First-principles data

chlorine on Si sites in the tetragonal MoSi₂(110) / Ta-terminated WC-type TaN(0001) coincidence interface, on the most strongly compressed Si site, 0.71 nm²/solute, 4:9 matched surface cells, rotated 0.1°, TaN strained by 2.8%/2.5% by r2SCAN (remark: not checked against measurements; an idealized interface, with no sites tried inside the TaN) => segregation energy relative to a substitutional site in bulk MoSi₂ (negative = favorable segregation) -0.06 eV
initially bare Nb(110), after adsorbing 3.3 S per nm², 0.92 nm² cell by RPBE//r²SCAN+rVV10 (remark: r2SCAN+rVV10 missed its lab check on level shifts) => surface work function 4.71 eV, Φ(modified) − Φ(unmodified) 0.33 eV
additional potassium atom in the amorphous Ti₄₂Si₈N₅₀ matrix, starting positions at the largest voids, after relaxation, mean over sites by r2SCAN (remark: a learned potential made the glass) => K Bader charge at the local minimum 0.68 e, atomic volume of K at its relaxed site from Bader analysis 14.2 Å³, on-site magnetic moment of potassium in its relaxed configuration 0 μ_B, nearest-neighbor distance of K in the relaxed structure 2.53 Å
BeSe [F-43m], (111)[11-2] shear loading, all other σij = 0 by PBEsol => τ_true at shear strain γ = 1.4% 0.62 GPa, τ_true at shear strain γ = 3.5% 1.49 GPa, τ_true at shear strain γ = 7% 2.80 GPa, τ_true at shear strain γ = 10.5% 3.93 GPa, τ_true at shear strain γ = 14% 4.89 GPa, τ_true at shear strain γ = 17.5% 5.69 GPa
monoclinic HfO₂, Nb–Ba defect pair (NbHf–BaHf), charge -2, spin 1/2, about C1 symmetry, nucleus: Nb with 7 O at 1.92 to 2.38 Å, part of the defect and with the most spin by PBEsol on HSE06 geometries (remark: not checked against measurements) => ⁹³Nb quadrupolar coupling constant (CQ) -93.0 MHz
zincblende SiC, Ir substituting for Si (IrSi), 3C polytype, charge 0, spin 1/2, about Cs symmetry, nucleus: Ir with 4 C at 1.99 to 2.00 Å, part of the defect and with the most spin by HSE06 (remark: transition-metal guests' couplings missed their lab check; probably depends on the cell's size; the orbital term is left out, and may be large; the isotropic part lacks core polarization; in a test radical the isotropic part was over 25% off the all-electron value) => anisotropic ¹⁹³Ir hyperfine constant b (A∥ = a + 2b) 13.3 MHz
TaN(10-11) slab [P-6m2], WC prototype, asymmetric slab 17.2 Å thick, relaxed (1×1) cell, interplanar gap at the cut 1.59 Å, Ta and N terminations, outermost N site of the N-terminated surface by r2SCAN (remark: r2SCAN probably overstates the clean faces' magnetism) => z − z_bulk (z along the outward surface normal) -0.08 Å, in-plane shift Δr∥ from the bulk lattice site 0.14 Å, Bader charge -1.55 e, nearest N–Ta separation 2.072 Å, atomic magnetic moment 0.00 μ_B
In₂O₃(111) (bixbyite, hydroxylated, bridging OH: 3.4 nm⁻²), In atom (in CH4InO; bonded to O and C, and to 2 O of the surface) of the adsorbed product of the step O-InMe2* + H2O → O-InMe(OH)* + CH4 (earlier: InMe3 binds at O-H and loses Me as CH4), surface coverage 0.56 nm⁻² by HSE06 ΔSCF on r²SCAN+rVV10 geometries (remark: its lab check passed, but had no case like this; the product may have lower forms) => In 3d5/2 CLS relative to the substrate component 1.03 eV
reaction Rh(CH2CHCHCH2)(Cp)* → Rh(CH2CHCCH2)(Cp)* + H* on Rh(111) precovered with 10.2 O per nm², supercell area of 1.57 nm² by harmonic transition-state theory on RPBE//rev-vdW-DF2 (remark: any barrier to entering the layer is left out; may be too fast, as any rise to the separated fragments isn't counted) => log10 of the unblocked reaction probability per gas-surface encounter at 300 °C (no blocking by the layer) -18.2
alpha-Al₂O₃, Cu–N defect pair (Cuᵢ–N_O), C1 geometry, q = 0 by HSE06 at r²SCAN's lattice => interatomic distance d_N–Al from the defect N, averaged over 2 adjacent Al atoms 1.866 Å
transition state in the aqueous cleavage of the Si-O bond of Si(CH3)3-OH (a cluster model of a low-k organosilicate) by water, 3 further explicit waters, in pure water, direct path with no adduct; at this point: Si-O forms, Si-O breaks and 4 H transfers by B3LYP-D4/C-PCM => length of the Si–O bond to the leaving group 1.963 Å, imaginary frequency (absolute value) 112 cm-1, silicon–oxygen separation along the forming bond 2.115 Å, angle of the bond being formed to the leaving-group bond 171 deg
interstitial O near the interface of Al2O3 on Ga-terminated GaAs(001), 1.4 Å into the amorphous Al2O3 from interface 2, the lower cation-terminated (001) face of GaAs against Al2O3, bonded to 1 Al + 1 O at charge 0, bonded to 1 Al + 1 Ga at charge -2, Fermi level at the VBM of GaAs, against O2 molecules by r2SCAN (remark: one site in one model; not checked against measurements) => formation energy, charge state 0 0.53 eV, formation energy, charge state -2 -0.77 eV
GeSe₂ (amorphous), reaction Se-Se + HCl → Se-Cl + H-Se of one molecule with one Se-Se bond, at one 2.44 Å bond picked as typical, with the attacked Se bonded to 1 Ge and 1 Se, and the leaving Se to 1 Ge and 1 Se at an angle of 93° to the bond, before the molecule comes by r²SCAN+rVV10 (remark: a learned potential made the glass) => q_Bader(attacked Se) -0.28 e, Bader charge of the leaving selenium -0.21 e
wurtzite BeO, Br substituting for O (BrO) by DD-RSH-CAM (remark: the host's gap may be too wide; this method missed its lab check) => (+/−) level relative to the valence band maximum 9.76 eV, (+/−) level's depth below the conduction band minimum 1.90 eV
low-cristobalite SiO₂(101) (single-silanol coverage: 4.9 nm⁻²), band of the antisymmetric C-H stretch of CH3 bonded to C (2 modes per cell) at the reacting site after the step O-H* + SiMe3(OEt) → O-SiMe2(OEt)* + CH4, 1.6 nm² surface cell by PBEsol (remark: not checked against measurements; the product may have lower forms; rough, from few k-points) => per-cell infrared absorption intensity summed over x and y in the surface plane 11 km/mol
reaction Zr(MeCp)2* → Zr(cyclo[C(CH2)CHCHCHCH])(MeCp)* + H* on Si-terminated ZrSi2(021) (axes c < a < b) by rev-vdW-DF2 (remark: this method missed its lab check) => Ea from the adsorbed reactant 1.21 eV